Simulation summary

- a-InGaZnO4 (cooling rate 270 K/ps), O atom (bonded to 2 In and 2 Zn; 3.59 Å from the defect) at an O vacancy holding two H (charge 0; as two H on metals; the missing O was bonded to 1 In, 1 Ga and 2 Zn; nearest metals Ga at 1.8 Å, Zn at 2.0 Å, In at 2.2 Å, Zn at 2.3 Å and In at 3.6 Å): r2SCAN (remark: such values missed their lab check; a learned potential made the glass) ¹⁷O QCC (C_Q) 3.24 MHz, EFG asymmetry parameter η 0.63